First-principles data

## perovskite SrHfO3 with 2 Er for Hf and 1 O vacancy in 8 formula units, lowest arrangement found, stress-free, space group Pm, pseudocubic axes a ≤ b ≤ c
DFT-PBEsol results
remark: not checked against measurements; includes local shifts around the defects
mean Hf polar displacement along the a axis: 0.000 Å
mean polar displacement Δ_Hf along b: 0.024 Å
site-averaged Hf polar displacement δ$_c$: 0.029 Å
ionic polarization P$_{ion}$ (nominal charges): 3.3 μC/cm2